{"compound": "CHCHCCH(ads) on CoSi2(110) with Co/Si termination", "method": "optB88-vdW//rev-vdW-DF2", "remark": "the same calculation in rev-vdW-DF2 missed its lab check", "energy of formation from CH4(g) and H2(g) [eV]": 4.26}
{"compound": "InGaZnO4 in a low-density amorphous state at 5.53 g/cm³", "system": "O atom (bonded to 4 In; 3.26 Å from the defect) at an O vacancy holding two H (charge +2; as one H on metal and a hydroxyl; the missing O was bonded to 2 In and 1 Zn; nearest metals In at 2.1 Å, In at 2.1 Å, Zn at 2.6 Å, Zn at 3.6 Å and Zn at 3.6 Å)", "method": "DFT (r2SCAN)", "remark": "such values missed their lab check; a learned potential made the glass", "¹⁷O C_Q [MHz]": 2.69, "ηQ": 0.74}
{"compound": "individual Ar atom on a defect-free, free-standing trigonal prismatic (1H) WS2 monolayer", "method": "r²SCAN+rVV10", "zero-point vibrational energy (ZPVE) correction at the penetration transition state, referenced to the free gas [eV]": 0.060}
{"compound": "gas-phase dissociative electron attachment e⁻ + SbCl2(NMe2) → SbCl(NMe2)⁻ + Cl", "method": "CCSD(T)//ωB97X-D3(BJ)", "remark": "not checked against measurements", "thermodynamic threshold (T = 0 K) [eV]": 1.91}
{"compound": "m-Hf0.5Zr0.5O2 (space group P21/c) with substitutional Al at 12.5% and Ge at 6.25% of cation sites plus charge-compensating vacancies at 3.12% of O sites", "system": "stress-free, one quasi-random Hf13Zr13Al4Ge2O62 cell", "method": "r²SCAN+rVV10", "Z*(Al), mean [e]": 3.30, "Z*(Hf), mean [e]": 5.09, "Z*(Zr), mean [e]": 5.13, "Z*(Ge), mean [e]": 4.11, "Z*(O), mean [e]": -2.49}
{"compound": "In-Zn-O in the amorphous phase (In:Zn at. ratio 1:1)", "system": "O atom (bonded to 3 In and 1 Zn; 3.07 Å from the defect) at an O vacancy holding one H (charge +1; as H on metal; the missing O was bonded to 3 In and 1 Zn; nearest metals Zn at 1.9 Å, In at 2.2 Å, In at 2.6 Å, In at 2.7 Å and Zn at 2.7 Å)", "method": "HSE06 on r²SCAN geometries", "remark": "such values missed their lab check; a learned potential made the glass", "¹⁷O C_Q [MHz]": -2.86}
{"compound": "orthorhombic tritantalum pentanitride", "system": "Ni incorporated on the Ta sublattice, on the 8f site with 6 N neighbours at a mean 2.09 Å", "method": "G0W0 from r²SCAN + r²SCAN relaxation energies", "remark": "less sure for a partly filled d or f shell; not converged with the cell's size; not checked against measurements", "charge-state transition level (−/2−) referenced to the VBM [eV]": 1.13}
{"compound": "gaseous IrFCl⁺", "system": "quintet, cation of: chlorofluoroiridium", "method": "ωB97X-D3(BJ)", "distance between the iridium and fluorine atoms [Å]": 1.832, "distance between the iridium and chlorine atoms [Å]": 2.136, "Cl-Ir-F bond angle [deg]": 180}
{"compound": "the gas-phase ion-pair formation e⁻ + Ta(NtBu)(OH) → Ta(OH)⁻ + NtBu⁺ (rearranged) + e⁻", "method": "PBE0-D3(BJ)//ωB97X-D3(BJ)", "remark": "not checked against measurements", "thermodynamic threshold (T = 0 K) [eV]": 11.41}
{"compound": "Ru(acac)3/Ru(10-15)", "system": "acac: acetylacetonate", "method": "detailed balance with unit sticking on rev-vdW-DF2", "remark": "this method missed its lab check on binding energies", "log₁₀ of the desorption rate coefficient in s⁻¹ at 200 °C": -37.5, "log₁₀ of the desorption rate coefficient in s⁻¹ at 300 °C": -27.0, "log₁₀ of the desorption rate coefficient in s⁻¹ at 400 °C": -19.7}
{"compound": "gaseous W(CO)(N2)⁻", "system": "doublet, anion of: carbonyl(dinitrogen)tungsten", "method": "r²SCAN-D4//ωB97X-D3(BJ)", "E_elec(S = 3/2) − E_elec(S = 1/2) [eV]": 0.25}
{"compound": "free-standing ZrO2 slab (parent phase: polar orthorhombic Pca21, orientation: (101), cation layers: 8)", "system": "polar axis c, 1×2 cell, with 3 × (OH⁻ added on the positive face and H⁺ added on the negative face) per 74 Å² cell", "method": "r²SCAN+rVV10", "remark": "not checked against measurements", "mid-film polar off-centering as a proportion of bulk, measured along the bulk off-centering direction [%]": 139, "magnitude of the in-plane relative cation–anion displacement in the middle of the slab [Å]": 0.264, "out-of-plane cation displacement relative to the anions at the slab centre (towards the positive face) [Å]": 0.304}
{"compound": "In-Ga-O in the amorphous phase (In:Ga at. ratio 1:5)", "system": "H atom (neighbours Ga at 1.59 Å (which has 4 O); nearest O at 2.51 and 2.52 Å) at an O vacancy holding two H (charge 0; as two H on metals; the missing O was bonded to 1 In and 3 Ga; nearest metals Ga at 2.1 Å, Ga at 2.1 Å, In at 2.3 Å, Ga at 2.8 Å and In at 3.5 Å)", "method": "HSE06 on r²SCAN geometries", "remark": "such values missed their lab check, which had only other elements; a learned potential made the glass", "²H C_Q [MHz]": 0.065, "ηQ": 0.04}
{"compound": "the reaction PH2* → PH* + H* on Si-terminated MnP-type RhSi(011) (axes b < a < c)", "method": "r²SCAN+rVV10//rev-vdW-DF2", "remark": "the same calculation in rev-vdW-DF2 missed its lab check", "energy barrier for the surface reaction from the adsorbed initial state [eV]": 0.51}
{"compound": "In-Ga-O in the amorphous phase (In:Ga at. ratio 3:1)", "system": "O atom (neighbours In at 2.12 Å (which has 5 O), In at 2.16 Å (5 O), In at 2.27 Å (5 O), In at 2.34 Å (4 O); 3.14 Å from the defect) at an O vacancy holding one H (charge -1; as H on metal; the missing O was bonded to 4 In; nearest metals Ga at 1.6 Å, In at 2.2 Å, In at 2.3 Å, In at 2.6 Å and In at 3.7 Å)", "method": "LAK ΔSCF on r²SCAN geometries", "remark": "not checked against measurements; a learned potential made the glass; it may ionize in a larger cell; metals trap two of the electrons, and in HSE06 such forms are almost never as stable as charge +1; without the cell's charged background, about 0.2 eV higher per unit of positive charge", "O 1s core-level shift (CLS) from the mean O binding energy in the pristine film [eV]": 0.07}
{"compound": "H-passivated 4H-SiC(000-1) with single-bilayer steps", "system": "band of the bend of SiH bonded to three C (2 modes per cell) at the reacting site before the step SiH2(g) + H* → SiH3* (at a surface Si atom at a step's edge; with very narrow terraces), 2.6 nm² cell", "method": "DFT (PBEsol)", "remark": "not checked against measurements; less sure, as it couples to atoms that were held", "IR intensity per cell with the field normal to the surface [km/mol]": 16}